{"formula": "Pm-3m NiAl(110) on P3221 SiO2(01-11)", "xc": "r2SCAN+rVV10", "shortest distance across the interface [Å]": 1.80, "interface dipole barrier [eV]": 0.18}